Rb4SSe in R-3m was studied in HSE, where its calculated band gap E_g equals 2.76 eV.
Zn3Hg4CdSe8 in R3m was studied in Stillinger-Weber (force field) (remark: without LO-TO splitting), where its ω_max(Γ) equals 318 1/cm.
Within optB86b-vdW, Ag4PdY in F-43m is found to have a formation energy from the elements of -0.24 eV/atom.
Ga8NP7 in P-4m2 was studied in GW (G0W0@r2SCAN), where its calculated band gap E_g equals 1.46 eV.
Ti3TaCN in Imm2 was studied in r²SCAN, where its density of electronic states g(E) within roughly 0.2 eV on either side of the Fermi level equals 0.414 states/eV per atom, its directionally averaged bare plasma frequency equals 3.007 eV and its mean ρ_0 × λ over crystal directions equals 18.77 10⁻¹⁶ Ω m².
Zn2CdMgTe2Se2 in C2 was studied in HSE (remark: doubtful: it includes the strain energy of another functional's geometry), where its mixing energy relative to MgCdZn2Te4 and MgCdZn2Se4 in the I-42m structure equals 11.27 meV atom⁻¹.
Within r2SCAN+D3(BJ)-ATM, Ge2SSe3 in C2 is found to have a volume per atom of 26.3 Å³/atom.
Within OFR2, Mo3WN4 in Cmm2 is found to have a volume per atom of 10.1 Å³/atom.
Within rev-vdW-DF2, indium oxychloride in Pmmn is found to have a minimum optical phonon frequency ω_min at the Γ point (imaginary modes negative) of 75.00 1/cm, a directionally averaged lattice thermal conductivity κ_L at 300 K of 7.177 W/mK and an average lattice thermal conductivity of the isotopically pure crystal at 300 K of 7.250 W/mK.
Within MS2, Hg2CuTi-type GaCoTi2 (remark: doubtful) is found to have a magnetic moment of 0.50 Bohr magnetons per atom.
Within PET-OMAD-S (machine-learned potential), GaB4P4Sb in Imm2 is found to have a volume per atom of 14.2 Å³/atom.
Within MS-PBEl, AlCuAu2 in P4/mmm (lattice fixed to that of Pt2CuAl) is found to have a calculated band gap E_g of 0.00 eV.
Within r²SCAN, GaNiFeNb in I-4m2 is found to have a density of electronic states g(E) within roughly 0.4 eV on either side of the Fermi level of 0.387 states/eV per atom, a spin polarisation in the vicinity of the Fermi level of 17.47 % and a largest local magnetic moment (spin contribution) of 1.527 μ_B.
ZnHgMg2SeTe3 in Cm was studied in GGA-PBEsol, where its formation energy from the elements equals -0.57 eV/atom.
Within GGA-PBEsol, CuPtLa2C in P4/mmm is found to have a volume per atom of 21.4 Å³/atom.
GaInS2 in Pmn2_1 was studied in DFT-LDA, where its formation energy from the elements equals -0.64 eV/atom.
AlPdZrMg in F-43m (lattice fixed to that of MgZrPdZn) was studied in GGA-PBEsol, where its density of electronic states g(E) within roughly 0.2 eV on either side of the Fermi level equals 0.437 states/eV per atom, its mean Fermi velocity ⟨v_F⟩ equals 5.034 10⁵ m/s, its directionally averaged bare plasma frequency equals 4.557 eV and its mean ρ_0 × λ over crystal directions equals 13.50 10⁻¹⁶ Ω m².
AgNi5 in P4/mmm was studied in GGA-PBEsol, where its volume per atom equals 11.4 Å³/atom.
Within HSE, HfIrRhNi in Pmmm (remark: doubtful: it includes the strain energy of another functional's geometry) is found to have a formation energy from the elements of -0.75 eV/atom.
SnAuPdZr in F-43m (lattice fixed to that of ZrPdCuSn) was studied in r²SCAN, where its minimum optical phonon frequency ω_min at the Γ point (imaginary modes negative) equals 106.0 1/cm.
Ag2YLaSr2Se6 in Cm was studied in r²SCAN, where its conduction-band effective mass equals 0.44 m_0.
LiKO in P4/nmm was studied in DFT-LDA, where its m_h* (harmonic average over directions) equals 1.874 m_0.
Within HSE, GaY3Se2 in Immm is found to have a volume per atom of 24.5 Å³/atom.
BiAg3Se4 in C2/m was studied in MACE-MPA-0 (machine-learned potential) (remark: without LO-TO splitting), where its ω_max(Γ) equals 185 1/cm.
Within r²SCAN, La2Co4ZnGe3 in P-4m2 is found to have a crystal density of 7.939 g/cm³, a mean nearest-neighbor separation of 2.551 Å, a lattice constant a of 4.094 Å, a c of 9.945 Å and an average Co-site bond length (first coordination sphere) of 2.411 Å.
Al2MgSe4 in P-42m was studied in DFT-LDA, where its bulk modulus equals 45 GPa.
Within GGA-PBEsol, IrRu5V2 in Amm2 is found to have a density of electronic states g(E) within roughly 0.2 eV on either side of the Fermi level of 1.339 states/eV per atom.
PdKCsO2 in C2/m was studied in TASK, where its conduction-band effective mass equals 2.31 m_0.
Within MS-B86bl, BaSr3Ag4Sb4 in C2/m (remark: doubtful: it includes the strain energy of another functional's geometry) is found to have a formation energy from the elements of -0.80 eV/atom.
Within r²SCAN, AlGa2ScN4 in Cmmm (remark: without LO-TO splitting) is found to have an ω_max(Γ) of 707 1/cm.
AlW4C in I422 was studied in GGA-PBEsol (remark: doubtful: the cell and its end members may not have kept one structure), where its mixing energy relative to W2Al and W2C in the I4/mcm structure equals 184.5 meV atom⁻¹.
Within MACE-MPA-0 (machine-learned potential), CaAg2SiS4 in I222 is found to have an elastic Debye temperature θ_D of 211.8 K.